Simulation summary

With DFT (r2SCAN), we obtain for Ca2La2In2N [#141] an In 5p orbital occupancy per atom of 2.6, an indium 5p band centre (filled states only, Fermi level at zero) of -1.71 eV, a N 2p orbital occupancy per atom of 4.2 and a nitrogen 2p band centre (filled states only, Fermi level at zero) of -3.23 eV.